Computed values

[r2SCAN] zinc-blende GaSb (F-43m), Mn on Ga's site, charge -1, 5 unpaired electrons: off-center displacement of Mn = 0.00 Å